Simulation summary

| formula | case | theory | remark | result |
|---|---|---|---|---|
| amorphous Al2O3 with 7.2 F per nm² | surface Al atom (bonded to F, H and 4 O; 1.8 Å below the adsorbate-free surface's top heavy atom) beside intact adsorbed SiHMe3, coverage 0.90 per nm² | r2SCAN ΔSCF on r2SCAN+rVV10 geometries | its lab check passed, but had no case like this; one small patch, and a learned potential made the glass; the surface is metastable, as it has a lower form; its calibration, in a metal, may not carry over | Al 2p3/2 binding energy (referenced to the vacuum level of the adsorbate-free surface, calibrated to one measured line) 81.67 eV |
| bare Al(111) | surface Al atom (bonded to 7 Al, and to F of the adsorbate; 0.1 Å above the adsorbate-free surface's top heavy atom) beside reacted ClF3 (split into Cl (on Al) and 3 × F (on Al)), coverage 0.91 per nm² | RPBE ΔSCF on r2SCAN+rVV10 geometries | its lab check passed, but had no case like this; other products may be lower | binding energy of the Al 2p3/2 photoemission line (zero at the Fermi level, calibrated using one measured line) 73.38 eV; Al 2p3/2 relative binding energy (substrate line set to zero) 0.73 eV |
| (010)-oriented β-Ga2O3 with a hydroxylated surface (terminal OH: 5.8 × 10¹⁴ cm⁻², bridging OH: 5.8 × 10¹⁴ cm⁻²) | Al atom (in C4H10AlO; bonded to O and C, and to 3 O of the surface) of the adsorbed product of the step O-H* + AlMe2(OiPr) → O-AlMe(OiPr)* + CH4, coverage 0.73 per nm² | PBEsol ΔSCF on r2SCAN+rVV10 geometries | its lab check passed, but had no case like this; its calibration, in a metal, may not carry over; the product may have lower forms | Al 2p3/2 binding energy (referenced to the vacuum level of the adsorbate-free surface, calibrated to one measured line) 78.73 eV |
| hydroxylated wurtzite ZnO(10-10), with 3.0 terminal OH, 3.0 bridging OH and 3.0 H2O per nm² | Al atom (in C2H6Al; bonded to 2 C, and to 2 O of the surface) of the adsorbed product of the step O-H* + AlMe3 → O-AlMe2* + CH4, coverage 0.75 per nm² | PBEsol ΔSCF on r2SCAN+rVV10 geometries | its lab check passed, but had no case like this; its calibration, in a metal, may not carry over; the product may have lower forms | Al 2p3/2 binding energy (referenced to the vacuum level of the adsorbate-free surface, calibrated to one measured line) 77.45 eV |